magnesium mercury zinc sulfide (MgHgZn3S5) (R3m, #160); PW91; hole conductivity effective mass (directional harmonic mean): 0.471 m_0; Hill shear modulus: 22.42 GPa; Young's modulus (Voigt–Reuss–Hill average): 60.04 GPa; elastic modulus C11: 91.14 GPa; elastic modulus C12: 49.69 GPa
Hg3ZnSe4 (P3m1); HSE06; calculated direct band gap: 0.302 eV
cobalt nickel tin silicide (Co2Ni2SnSi7) (Fmm2, #42); PBE; cell volume per atom: 14.0 Å³/atom
lithium lanthanum titanium oxide (LiLaTi2O6) (I-42m, #121), under an applied pressure of 3 GPa; PBE (remark: doubtful); hole conductivity effective mass (directional harmonic mean): 2.416 m_0